r2SCAN+rVV10 predicts that the reaction SnH4(g) → SnH3* + H* (dissociative adsorption) at neighbouring atoms of two dimers in one row (bare Si and bare Si) on clean Si(001)-2×1 (2.36 nm² cell) (remark: a state with two lone dangling bonds may have a lower, spin-polarized form) has a change in zero-point energy from the separated reactants to the product of 0.07 eV.